DFT results

We ran DFT-r2SCAN on Ba$_{2}$Ag$_{3}$In$_{5}$ (P$\bar{4}$m2) and found that its average Bader charge of Ba is 1.28 e, its average Bader charge of Ag is -0.47 e and its average Bader charge of In is -0.23 e. When SrAl$_{2}$ (P4/nmm) is calculated with DFT-r2SCAN, the real permittivity ε′ at 633 nm is 0.47 and the imaginary part of the dielectric constant at a wavelength of 633 nm is 36. When RbK₂AuO₂ (Pnnm) is calculated with DFT-HSE06, the computed lowest direct bandgap is 3.21 eV, the computed E$_{g}$^SOC is 3.06 eV and the computed min. direct gap (incl. SOC) is 3.08 eV. We ran DFT-r2SCAN on BaPdO$_{3}$ (P6$_{3}$/mmc) and found that its energy above the convex hull is 25 meV/atom, its cohesive energy E$_{c}$ is 4.57 eV per atom and its density is 6.54 g/cm^3. We ran r2SCAN+U shifted to the HSE06 gap on Cr$_{3}$O$_{8}$ (Pnnm) and found that its refractive index n along [100] at λ = 589 nm is 3.02, its index of refraction along b at a wavelength of 589 nm is 2.74 and its index of refraction for c-polarized light (589 nm) is 4.30. When La$_{2}$AgIn$_{3}$ (Cm) is calculated with DFT-r2SCAN, the La 5d orbital occupancy per atom is 2.1, the E$_{F}$-referenced center of mass of the occupied La 5d partial DOS is -1.89 eV, the La 4f orbital occupancy per atom is 0.1, the E$_{F}$-referenced center of mass of the occupied La 4f partial DOS is -1.30 eV, the Ag 4d orbital occupancy per atom is 9.7 and the E$_{F}$-referenced center of mass of the occupied Ag 4d partial DOS is -4.94 eV. We ran DFT-r2SCAN on WPt12In3 (P4/mmm) and found that its main component V$_{zz}$ of the EFG tensor at W is 3.15 ×10²¹ V/m² and its electric field gradient asymmetry η at the tungsten nucleus is 0.00. When K$_{2}$AcSbTe$_{4}$ (P2/m) is calculated with r2SCAN+rVV10, the density-of-states mass of conduction electrons is 0.37 mₑ, the effective DOS N$_{c}$ (T = 300 K) is 5.7e+18 cm⁻³, the gap to the next-higher conduction band is 0.92 eV, the hole effective mass m$_{h}$* is 0.97 mₑ, the m$_{h}$* (DOS) is 1.5 mₑ and the effective density of states for holes at T = 300 K is 4.7e+19 cm⁻³. When Mg3Ag3Zn2Ga (P-62m) is calculated with DFT-r2SCAN, the optical reflectivity R at 450 nm is 75 %, the optical reflectivity R at 550 nm is 72 %, the optical reflectivity R at 633 nm is 67 % and the optical reflectivity R at 650 nm is 67 %. When Ba$_{2}$Au$_{15}$Sn$_{2}$ (R$\bar{3}$m) is calculated with DFT-r2SCAN, the interband imaginary permittivity ε″ at 3 eV is 9.7 and the interband imaginary permittivity ε″ at 5 eV is 5.5. When In$_{6}$Ga$_{2}$Sn (C2/m) is calculated with DFT-r2SCAN, the Ga 4p orbital occupancy per atom is 1.8, the E$_{F}$-referenced center of mass of the occupied Ga 4p partial DOS is -3.90 eV, the Sn 5s orbital occupancy per atom is 1.5, the E$_{F}$-referenced center of mass of the occupied Sn 5s partial DOS is -6.52 eV, the Sn 5p orbital occupancy per atom is 2.3 and the E$_{F}$-referenced center of mass of the occupied Sn 5p partial DOS is -3.05 eV. We ran r2SCAN+rVV10 on RbTmSnBr$_{6}$ (P312) and found that its average Bader charge of Rb is 0.86 e, its average Bader charge of Tm is 2.04 e, its average Bader charge of Sn is 1.22 e and its average Bader charge of Br is -0.69 e.